{"compound": "zinc-blende GeSi", "system": "W_Si", "method": "DD-RSH-CAM", "r_min(W–Ge), charge state q = 0 [Å]": 2.47, "displacement of W from the lattice site in charge state 0 [Å]": 0.13}